Calculated properties

crystal & symmetry & system & method & result \\
\hline
TiS & P$\bar{6}$m2, hexagonal & - & MS-PBEl & D(E) averaged from about 0.2 eV below to about 0.2 eV above E$_F$ 0.157 states/eV per atom; ⟨v$_F$⟩ 2.453 10⁵ m/s \\
PbFeCaSrO$_6$ & F$\bar{4}$3m, cubic & - & LAK & D(E) averaged from about 0.2 eV below to about 0.2 eV above E$_F$ 0.105 states/eV per atom; spin polarisation in the vicinity of the Fermi level 99.94 %; highest spin moment of any atom 3.540 Bohr magnetons \\
Ni$_4$La$_2$Mg$_3$Ca & C222, orthorhombic & lattice fixed to that of CaMg$_3$La$_2$Pt$_4$ & DFT (LDA) & D(E) averaged from about 0.2 eV below to about 0.2 eV above E$_F$ 0.655 states/eV per atom \\
B11 TiAg & P4/nmm & - & OFR2 & D(E) averaged from about 0.2 eV below to about 0.2 eV above E$_F$ 0.513 states/eV per atom \\
ZrTaW2C4 & C2/m & at 4.5 GPa & DFT (LDA) & D(E) averaged from about 0.2 eV below to about 0.2 eV above E$_F$ 0.242 states/eV per atom \\
TaSrO$_3$ & I4/mcm, tetragonal & - & optB86b-vdW & D(E) averaged from about 0.2 eV below to about 0.2 eV above E$_F$ 0.237 states/eV per atom \\
Pt2AuCu2Pd3 & C2/m & +3.6% uniaxial strain along [010], other dimensions held & DFT-PBEsol & D(E) averaged from about 0.2 eV below to about 0.2 eV above E$_F$ 0.864 states/eV per atom; strain energy 13.67 meV per atom; axial stress under uniaxial loading (tensile positive) 8.533 GPa \\
Co4Rh5Zn & P4/mmm & +2% uniaxial strain along [100] & DFT-r2SCAN & D(E) averaged from about 0.2 eV below to about 0.2 eV above E$_F$ 0.769 states/eV per atom; spin polarisation in the vicinity of the Fermi level -43.40 %; highest spin moment of any atom 2.157 Bohr magnetons \\
NbTaZrSb & I4/mmm, tetragonal & - & WC & D(E) averaged from about 0.2 eV below to about 0.2 eV above E$_F$ 0.702 states/eV per atom \\
ZrSnSe$_2$Te$_2$ & Cm, monoclinic & - & HSE06+D3(BJ) & D(E) averaged from about 0.2 eV below to about 0.2 eV above E$_F$ 0.160 states/eV per atom \\
RuGe & C2/m, monoclinic & - & DFT (LDA) & D(E) averaged from about 0.2 eV below to about 0.2 eV above E$_F$ 0.714 states/eV per atom \\
AuNb$_2$C & P6$_3$/mmc, hexagonal & (11$\bar{2}$0)-plane biaxial strain: +3%, cell clamped out of plane & DFT-PBEsol & D(E) averaged from about 0.2 eV below to about 0.2 eV above E$_F$ 0.541 states/eV per atom; strain energy 36.14 meV per atom; ⟨σ$_∥$⟩ (tension positive) 12.46 GPa \\